Computed values

Q: What does MACE-MPA-0 (machine-learned potential) give for tetragonal calcium disilicide in I4/mmm?
A: The heat of formation is 0.1 eV per atom.
When CaSi2 (C12, R-3m) is measured, the formation enthalpy is -151 kJ/mol, or -0.522 eV/atom (298 K).

Q: What does DFT-PBE give for CoRhAl3 in P3m1?
A: The heat of formation is -0.6 eV per atom.

Q: What does PET-MAD-S 1.6 (machine-learned potential) give for GaBPSb in P3m1?
A: The heat of formation is -0.1 eV per atom.

Task: estimate the BLYP result for Mo3Ag in Pm-3n.
Answer: heat of formation 0.4 eV per atom

Task: estimate the PET-OMAD-S (machine-learned potential) result for tetragonal GaBP2 in P-4m2.
Answer: heat of formation -0.2 eV per atom

Task: estimate the LAK result for YAu2Sn in Fm-3m.
Answer: heat of formation -0.6 eV per atom

Q: What does PET-OMAD-S (machine-learned potential) give for rhombohedral zinc silicon nitride in R3m?
A: The heat of formation is -0.6 eV per atom.

Q: What does DFT (LDA) give for Ca3Tl2Cd in P-3m1?
A: The heat of formation is -0.5 eV per atom.